{"compound": "orthorhombic Sc₄Y₃N₇", "space_group": "Immm, #71", "method": "rSCAN", "calculated largest E_g near the Fermi energy [eV]": 0.412, "calculated ε(lowest unoccupied) − ε(highest occupied) [eV]": 0.412}
{"compound": "cubic Sn₄Pt₄Ba₃", "space_group": "I-43m, #217", "method": "DFT-PBEsol", "formation enthalpy [eV per atom]": -0.75}
{"compound": "Ti3Cu4Ge2", "space_group": "P-62m", "system": "(10-10) surface, 21.2 Å film", "method": "DFT-HSE06", "work function Φ [eV]": 3.62}
{"compound": "trigonal HgSb₂", "space_group": "P-3m1, #164", "system": "Bi_Sb, doped with 16.7% bismuth", "method": "rev-vdW-DF2", "DOS within ~0.4 eV of E_F [states/eV per atom]": 0.358}